DFT results

1. Rh2CoNiTi4 intermetallic (P4/mmm, no. 123): PET-OMat-S (machine-learned potential) enthalpy of formation -0.54 eV/atom
2. (110)-oriented zincblende BP surface (F-43m, no. 216), 14.4 Å film: revPBE (remark: doubtful: it includes the strain energy of another functional's geometry) γ_surf 1.84 J m-2
3. (110)-oriented ordered Ge0.5Si0.5O2 surface (I41md, no. 109), 6.5 Å film: PBE0 theoretical direct gap E_g,dir 5.607 eV
4. FeAl intermetallic (Pm-3m, no. 221), (110) slab, 8.1 Å film: MEAM (force field) γ_surf 1.67 J m-2